Ag3Au (space group #69) by PBEsol → D(E) averaged from about 0.4 eV below to about 0.4 eV above EF 0.264 states/eV per atom
VS2 (vanadium disulfide) (space group #166) by rVV10 → atomic volume 18 Å³/atom
Al5Ir4Rh (space group #83) by SG4 → formation energy from the elements -1.0 eV/atom
GaAlNAs (space group P-4m2) by LDA → atomic volume 16 Å³/atom